Calculated properties

compound; symmetry; system; method; remark; result
MnPd5; P-62m; +6.75% shear strain between [1-100] and [11-20]; PBEsol+DMFT; not the ground state; "maximum long-time d-shell magnetic moment in the paramagnetic phase 4.134 Bohr magnetons; maximum equal-time d-shell moment 4.208 Bohr magnetons"
ordered TiS₀.₅Se₀.₅Te; P3m1, No. 156; -; PBEsol+DMFT; -; "maximum long-time d-shell magnetic moment in the paramagnetic phase 0.189 Bohr magnetons; maximum equal-time d-shell moment 1.567 Bohr magnetons; m*/m_band 1.143"
NbAuLi; Cmme; at 9 GPa; PBEsol+DMFT; -; "maximum long-time d-shell magnetic moment in the paramagnetic phase 0.102 Bohr magnetons; maximum equal-time d-shell moment 1.747 Bohr magnetons; m*/m_band 1.084"
WMnCoGa; I4/mmm, No. 139; -; PBEsol+DMFT; -; "maximum long-time d-shell magnetic moment in the paramagnetic phase 0.301 Bohr magnetons; maximum equal-time d-shell moment 1.912 Bohr magnetons; m*/m_band 1.377"
Fe2AgAl3; P4/mmm; -; PBEsol+DMFT; -; "maximum long-time d-shell magnetic moment in the paramagnetic phase 0.427 Bohr magnetons; maximum equal-time d-shell moment 1.669 Bohr magnetons; m*/m_band 1.538"
MoRu3; P63/mmc; -; PBEsol+DMFT; -; "maximum long-time d-shell magnetic moment in the paramagnetic phase 0.112 Bohr magnetons; maximum equal-time d-shell moment 1.775 Bohr magnetons; m*/m_band 1.169"
TiGaSi; Cmcm; at 12 GPa; PBEsol+DMFT; -; "maximum long-time d-shell magnetic moment in the paramagnetic phase 0.111 Bohr magnetons; maximum equal-time d-shell moment 1.635 Bohr magnetons; m*/m_band 1.116"
Nb2VAu9; P-3m1; -; PBEsol+DMFT; -; "maximum long-time d-shell magnetic moment in the paramagnetic phase 3.378 Bohr magnetons; maximum equal-time d-shell moment 3.526 Bohr magnetons"
Ti₃S₅Te; P31m, No. 157; -; PBEsol+DMFT; -; "maximum long-time d-shell magnetic moment in the paramagnetic phase 0.000 Bohr magnetons; maximum equal-time d-shell moment 1.462 Bohr magnetons; m*/m_band 1.078"
NbZr₃Ga₂; Fmm2, No. 42; -; PBEsol+DMFT; -; "maximum long-time d-shell magnetic moment in the paramagnetic phase 0.114 Bohr magnetons; maximum equal-time d-shell moment 1.779 Bohr magnetons; m*/m_band 1.031"
Ni3In2Sn; P6/mmm; -; PBEsol+DMFT; -; "maximum long-time d-shell magnetic moment in the paramagnetic phase 0.070 Bohr magnetons; maximum equal-time d-shell moment 0.977 Bohr magnetons; m*/m_band 1.319"
MnGa; P2₁3, No. 198; under 15 GPa pressure; PBEsol+DMFT; -; "maximum long-time d-shell magnetic moment in the paramagnetic phase 2.233 Bohr magnetons; maximum equal-time d-shell moment 2.808 Bohr magnetons"
RhZnSn; F4̄3m, No. 216; at the lattice parameters of AgZnSn; PBEsol+DMFT; -; "maximum long-time d-shell magnetic moment in the paramagnetic phase 0.064 Bohr magnetons; maximum equal-time d-shell moment 1.104 Bohr magnetons; m*/m_band 1.071"
MoPt3; I4/mmm; -; PBEsol+DMFT; -; "maximum long-time d-shell magnetic moment in the paramagnetic phase 0.278 Bohr magnetons; maximum equal-time d-shell moment 1.822 Bohr magnetons; m*/m_band 1.146"
TiGeAs; P4/nmm; -; PBEsol+DMFT; -; "maximum long-time d-shell magnetic moment in the paramagnetic phase 0.050 Bohr magnetons; maximum equal-time d-shell moment 1.608 Bohr magnetons; m*/m_band 1.090"
Mg₂Mn₅STe₆; R3m, No. 160; -; PBEsol+DMFT; not the ground state; "maximum long-time d-shell magnetic moment in the paramagnetic phase 4.853 Bohr magnetons; maximum equal-time d-shell moment 4.868 Bohr magnetons"
VW3CN3; Amm2; on the lattice of NbW3CN3; PBEsol+DMFT; -; "maximum long-time d-shell magnetic moment in the paramagnetic phase 0.172 Bohr magnetons; maximum equal-time d-shell moment 1.741 Bohr magnetons; m*/m_band 1.101"
Ti₅Al; Cmmm, No. 65; -; PBEsol+DMFT; -; "maximum long-time d-shell magnetic moment in the paramagnetic phase 0.280 Bohr magnetons; maximum equal-time d-shell moment 1.687 Bohr magnetons; m*/m_band 1.254"
HfMo₂Se₂Te₄; P6̄m2, No. 187; -; PBEsol+DMFT; -; "maximum long-time d-shell magnetic moment in the paramagnetic phase 0.086 Bohr magnetons; maximum equal-time d-shell moment 1.792 Bohr magnetons; m*/m_band 1.047"
VAu₄; I4/mmm, No. 139; ε_biax = +1.5% in the (001) plane; PBEsol+DMFT; -; "maximum long-time d-shell magnetic moment in the paramagnetic phase 1.847 Bohr magnetons; maximum equal-time d-shell moment 2.566 Bohr magnetons; m*/m_band 2.969"
CrTaAs₂; P3̄m1, No. 164; -; PBEsol+DMFT; -; "maximum long-time d-shell magnetic moment in the paramagnetic phase 3.247 Bohr magnetons; maximum equal-time d-shell moment 3.512 Bohr magnetons"
ZnNi2In; P4/mmm; -; PBEsol+DMFT; -; "maximum long-time d-shell magnetic moment in the paramagnetic phase 0.079 Bohr magnetons; maximum equal-time d-shell moment 0.933 Bohr magnetons; m*/m_band 1.332"
WNbS₂Se₂; Amm2, No. 38; -; PBEsol+DMFT; -; "maximum long-time d-shell magnetic moment in the paramagnetic phase 0.240 Bohr magnetons; maximum equal-time d-shell moment 1.691 Bohr magnetons; m*/m_band 1.133"
Mo2RuNi; P4/mmm; -; PBEsol+DMFT; -; "maximum long-time d-shell magnetic moment in the paramagnetic phase 0.075 Bohr magnetons; maximum equal-time d-shell moment 1.757 Bohr magnetons; m*/m_band 1.185"
IrCo7; Fm-3m; -; PBEsol+DMFT; -; "maximum long-time d-shell magnetic moment in the paramagnetic phase 0.983 Bohr magnetons; maximum equal-time d-shell moment 1.688 Bohr magnetons; m*/m_band 2.210"
SnMn₂S₆; P3̄m1, No. 164; -; PBEsol+DMFT; -; "maximum long-time d-shell magnetic moment in the paramagnetic phase 3.253 Bohr magnetons; maximum equal-time d-shell moment 3.474 Bohr magnetons"
CoAsS; Pmn2₁, No. 31; [010]–[001] shear strain: +1.2%; PBEsol+DMFT; -; "maximum long-time d-shell magnetic moment in the paramagnetic phase 0.000 Bohr magnetons; maximum equal-time d-shell moment 1.323 Bohr magnetons"
NiAs₂; C2/c, No. 15; at the lattice parameters of PdAs₂; PBEsol+DMFT; -; "maximum long-time d-shell magnetic moment in the paramagnetic phase 0.184 Bohr magnetons; maximum equal-time d-shell moment 0.991 Bohr magnetons; m*/m_band 1.556"
TiV₂; I4/mmm, No. 139; -; PBEsol+DMFT; -; "maximum long-time d-shell magnetic moment in the paramagnetic phase 0.321 Bohr magnetons; maximum equal-time d-shell moment 1.938 Bohr magnetons; m*/m_band 1.315"
Mn₂Ge; I4/mmm, No. 139; -; PBEsol+DMFT; -; "maximum long-time d-shell magnetic moment in the paramagnetic phase 2.078 Bohr magnetons; maximum equal-time d-shell moment 2.730 Bohr magnetons"
TiWS2Te2; P-6m2; -1% uniaxial strain along [11-20]; PBEsol+DMFT; -; "maximum long-time d-shell magnetic moment in the paramagnetic phase 0.148 Bohr magnetons; maximum equal-time d-shell moment 1.452 Bohr magnetons; m*/m_band 1.096"
HfZr2Pd; P4/mmm; -; PBEsol+DMFT; -; "maximum long-time d-shell magnetic moment in the paramagnetic phase 0.000 Bohr magnetons; maximum equal-time d-shell moment 0.780 Bohr magnetons; m*/m_band 1.003"